First-principles data

RuSi [#221], Br in an interstitial position, another low site, Br takes a site of Si and pushes that atom out, Br next to 8 Ru and 7 Si, host Si displaced off the lattice sites, 0.13 Å from the nearest ideal Si site by r²SCAN+rVV10 on rescaled r²SCAN geometries (remark: not checked against measurements; the small cell strains the interstitial, raising its energy) → energy relative to r2SCAN's most stable site (Br next to 2 Si and 4 Ru, host Si displaced off the lattice sites), without zero-point energy 0.19 eV
Mo2C [#60], O in an interstitial position, another low site, O next to 4 Mo and 3 C, 1.54 Å from the nearest ideal Mo site by RPBE on rescaled r²SCAN geometries (remark: not checked against measurements; the lowest interstitial has a host atom off its site, which may take a high barrier to reach) → energy above the r2SCAN most stable configuration, 4-fold Mo-coordinated O with host C shifted from its lattice positions, ZPE not included 0.14 eV
NbB2 [P6/mmm], interstitial Cl, another low site, Cl next to 2 B, 1.11 Å from the nearest ideal B site by RPBE on rescaled r²SCAN geometries (remark: not checked against measurements; the real crystal is probably full of vacancies, unlike this ideal one; the small cell strains the interstitial, raising its energy) → E − E_ref (no ZPE, ref. = most stable site in r2SCAN, with Cl adjacent to 1 B) 0.27 eV
RhSi [#62], C in an interstitial position, another low site, C next to 3 Si and 2 Rh, 1.43 Å from the nearest ideal Rh site by RPBE on rescaled r²SCAN geometries (remark: not checked against measurements) → energy relative to r2SCAN's most stable site (C next to 3 Si and 2 Rh, host Si displaced off the lattice sites), without zero-point energy 0.02 eV